- C6H4Br2O2Se [No. 7]: PBEsol+D3 (remark: doubtful: it includes the strain energy of another functional's geometry) formation energy -0.13 eV/atom
- HfTaNbN3 [P3m1]: PET-OMAD-S (machine-learned potential) formation energy -1.40 eV/atom
- Cs2OsCl2Br4 [No. 139]: BLYP (remark: doubtful: it includes the strain energy of another functional's geometry) formation energy -1.27 eV/atom
- Sc8Au6InGa [C2/m]: PET-OMAD-S (machine-learned potential) formation energy -0.77 eV/atom
- Zn6Te5Se [No. 12]: r²SCAN+SOC formation energy -0.27 eV/atom
- Hf2ZrNiSi4 [Pmm2]: GGA-PBEsol formation energy -0.57 eV/atom
- FrRb2Ag3Sb2 [No. 166]: r²SCAN formation energy -0.43 eV/atom
- LaCu5 [F-43m]: optB86b-vdW (remark: doubtful: it includes the strain energy of another functional's geometry) formation energy -0.12 eV/atom [measured: LaCu5 (P6/mmm): formation enthalpy = -75.7 kJ/mol (298 K)]